DFT results

crystal; symmetry; case; functional; result
Ge6Lu4Rh7; Im-3m; neutral rhodium vacancy (V_Rh) (6-fold site), simulation box of 34 atoms; DFT (r2SCAN); density of states within about 0.4 eV of the Fermi level 0.461 states/eV per atom
CaAuP; P63/mmc; -; r²SCANh; "computed widest gap near the Fermi level 0.225 eV; computed gap between filled and empty levels 0.225 eV"
TaW5; C2/m; neutral Ta-on-W antisite (site 1 of 3), 36-atom cell, Ta-rich; PET-MAD-S 1.6 (machine-learned potential); defect formation energy -0.30 eV
Hf3Zn2(101) surface; P4/mmm; 9.5 Å thick; vdW-DF2; computed band gap 0.00 eV